Simulation summary

Calculations on the (100) surface of CaHfV2O8 in I-4m2 (10.5 Å film) with HSE06 hybrid DFT yield a mean distance to the nearest neighbour of 1.781 Å, a distance between the film's outermost nuclei of 9.600 Å and a shortest distance between two atoms of 1.618 Å.

With r2SCAN meta-GGA, we obtain for a neutral Sc vacancy (next to 1 B and 5 Cl) in Sc4BBrCl4 in C2/m (30-atom cell) a mean outward shift of the defect site's first shell of neighbours of 0.097 Å and a largest shift of a host atom of 0.212 Å.

With PET-OMat-S (machine-learned potential), we obtain for the Na3Sr2CaSb2Bi (010) surface in No. 38 (13.9 Å thin film) a surface energy of 0.53 J/m2.

As measured, IrMn3 (phase not stated) has an ordered moment of 2.6 μB (for Mn). With PBEsol+SOC, we obtain for IrMn3 in No. 221 a density of states within about 0.2 eV of the Fermi level of 1.417 states/eV per atom, a largest spin moment on one atom of 0.378 μB and a largest orbital moment on one atom, in size of 0.011 μB.

Calculations on a Te-on-Mg substitution (12-fold site) in MgB7 (magnesium heptaboride) in No. 12 (1 in every 8 substituted) with MACE-MPA-0 (machine-learned potential) yield a substitution energy of 4.93 eV.

Calculations on a neutral Cu vacancy in HfCuAl2 in P4/mmm (32-atom cell, from the pure elements) with r2SCAN meta-GGA yield a formation energy of 1.81 eV.

Calculations on ordered MgSe0.75S0.25 in No. 221 with DFT (PBEsol) yield a highest zone-centre vibration of the computed cell of 243.0 cm⁻¹ and an energy of mixing from MgSe and MgS in the Fm-3m structure of 15.82 meV/atom.

Calculations on the Bi2Ca3NaH (100) surface in No. 71 (6.9 Å thin film) with HSE06 hybrid DFT yield a calculated band gap of 0.00 eV.

With WC, we obtain for the TiZr2N2 (010) surface in No. 12 (6.9 Å thin film) a work function of 2.84 eV.

Calculations on a Mn-on-Ir substitution in IrTi2Si2 in No. 12 (1 in every 6 substituted) with HSE06 hybrid DFT yield a density of states within about 0.4 eV of the Fermi level of 0.452 states/eV per atom.

Calculations on Rb2AsOF5 in No. 107 with r²SCAN+D3(BJ) yield a formation energy of -2.57 eV/atom.

With EAM (force field), we obtain for the CuNi2 (001) surface in No. 141 (20.9 Å thin film) a surface energy of 2.84 J/m2.

With DFT (PBEsol), we obtain for a Br-on-B substitution in AlB2-type niobium diboride in No. 191 (1 in every 16 substituted) a density of states within about 0.4 eV of the Fermi level of 0.345 states/eV per atom.

With r2SCAN meta-GGA, we obtain for Zn substituting for Cu in Zr3NiCu2Al3 in P31m (1 in 6) a substitution energy of -0.17 eV.

Calculations on a neutral vanadium vacancy in VBr2I in No. 63 (32 atoms per supercell, pure elements as reference) with r²SCAN+D3(BJ) yield a formation energy of 4.08 eV.

With HSE06 hybrid DFT, we obtain for ordered Cd0.2Hg0.2Zn0.6Te in No. 160 a formation energy of -0.53 eV/atom.